First-principles data

* hydrogen-covered GaN(0001), reaction SiH2(g) + H* → SiH3* (insertion in a surface bond) at a surface Ga atom, θ(H) = 3/4, in-plane cell area 1.05 nm²: rev-vdW-DF2//r²SCAN+rVV10 (remark: not checked against measurements) forward reaction barrier from the adsorbed state 0.48 eV, activation energy for the back reaction 1.46 eV
* Si(100)-(2×1) surface with every surface dimer terminated by one Cl per atom, etch step (*Si)2(*SiCl)GeCl + HCl(g) → (*Si)2GeCl2 + *SiHCl (HCl breaking the Ge-Si dimer bond; Ge in place of the reacting Si atom), 1.18 nm² supercell: ωB97M-V//r²SCAN+rVV10 (remark: r2SCAN+rVV10 missed its lab check on barriers; a lower path may exist) intrinsic barrier from the adsorbed state 2.27 eV, ETS relative to the separated reactants 2.09 eV, energy barrier for the back reaction 1.87 eV
* 2×1 reconstruction of the clean Si(001) surface, reaction Ge2H6(g) → Ge2H5* + H* (dissociative adsorption; Ge2H5 goes to the Ge atom and H to the Si atom) at the two atoms of one dimer (bare Si and bare Ge), 2.36 nm² supercell: rev-vdW-DF2//r²SCAN+rVV10 (remark: r2SCAN+rVV10 missed its lab check on barriers; a barrierless path may exist) forward reaction barrier from the adsorbed state 0.44 eV, TS energy vs. separated reactants -0.28 eV, activation energy for the back reaction 1.91 eV, overall reaction barrier, maximum energy rise from any state to a subsequent state 0.44 eV
* hydroxylated α-cristobalite SiO₂(101) with 4.9 single silanols per nm², reaction Ge-O-H* + Hf(NMe2)4 → Ge-O-Hf(NMe2)3* + HNMe2 (next cycle's ligand exchange; following O-H* + GeCl4 → O-GeCl3* + HCl and then O-GeCl3* + H2O → O-GeCl2(OH)* + HCl and then O-GeCl2(OH)* + H2O → O-GeCl(OH)2* + HCl and then O-GeCl(OH)2* + H2O → O-Ge(OH)3* + HCl; the grafted Ge is bonded to one O of the surface), 1.63 nm² supercell: ωB97M-V//r²SCAN+rVV10 (remark: r2SCAN+rVV10 missed its lab check on barriers; a barrierless path may exist; a lower path may exist) forward reaction barrier from the adsorbed state 0.30 eV, TS energy vs. separated reactants -1.11 eV, backward barrier from the adsorbed products 0.14 eV
* a-Al₂O₃ (7.2 OH/nm²), reaction O-H* + Mo(PhEt)2 → O-Mo(PhEt)(PhEt·H)* (Mo(PhEt)2 = bis(ethylbenzene)molybdenum) at a full inhibitor layer of bis(dimethylamino)dimethylsilane (bound by SiMe2(NMe2)2 + H* → SiC4H12N* + C2H7N; 1.8 per nm²), surface cell area 1.11 nm²: rev-vdW-DF2//r²SCAN+rVV10 (remark: not checked against measurements; a spectator ligand has slipped on or left its metal; an unconfirmed saddle; crowded by its periodic images; one patch of a glass that a learned potential made; the slab has a lower form) transition-state energy relative to the adsorbed state 3.25 eV
* clean Si(001)-2×1, strained by +3.0% in its plane, with its top layer of As, reaction 2 As (top layer) → As2(g) + a dimer vacancy (desorption of a group V dimer) at the two atoms of one dimer (bare As and bare As), 2.51 nm² cell: r²SCAN+rVV10 (remark: not checked against measurements; for the first to leave a perfect terrace; no saddle was found) activation energy 6.16 eV
* bare Ru(0001) slab, reaction H2 → H* + H*, surface cell area 1.01 nm²: RPBE//r²SCAN+rVV10 (remark: r2SCAN+rVV10 missed its lab check on barriers; the adsorbed molecule has a nearly broken bond) transition-state energy relative to the adsorbed state 0.03 eV
* bare (100) face of TiN, reaction [C2H3O2]* + Zr(NMe2)4 → NMe2* + [C2H3O2]Zr(NMe2)3* (Zr(NMe2)4 = tetrakis(dimethylamido)zirconium) at a full inhibitor layer of acetic acid (bound by AcOH → C2H3O2* + ½ H2; 5.6 per nm²), surface cell area 1.78 nm²: rev-vdW-DF2//r²SCAN+rVV10 (remark: not checked against measurements; a higher saddle may lie on the way; an unconfirmed saddle; its electronic state is in doubt) transition-state energy relative to the adsorbed state 2.27 eV